{"compound": "MnPtI4", "space_group": "P42/mcm", "method": "r²SCAN+U+rVV10", "ΔEf [eV per atom]": -0.35}
{"compound": "hexagonal CsErS2", "space_group": "P6_3/mmc", "method": "r²SCAN+rVV10", "ΔEf [eV per atom]": -2.18}
{"compound": "monoclinic NbSe3Br", "space_group": "C2/m", "method": "r²SCAN+rVV10", "ΔEf [eV per atom]": -0.73}
{"compound": "Li2(NH3)2AsH", "space_group": "C2", "method": "vdW-DF3-opt2", "ΔEf [eV per atom]": -0.36}
{"compound": "Zr19Te20", "space_group": "R3m", "method": "DFT-PBEsol", "ΔEf [eV per atom]": -0.97}
{"compound": "orthorhombic BaNb2O4", "space_group": "Pbcn", "method": "DFT (r2SCAN)", "ΔEf [eV per atom]": -2.83}
{"compound": "rhombohedral Mo6Ru3PtN2", "space_group": "R32", "method": "DFT (r2SCAN)", "ΔEf [eV per atom]": -0.22}
{"compound": "Al12O17", "space_group": "P63/mmc", "method": "DFT (r2SCAN)", "ΔEf [eV per atom]": -3.10}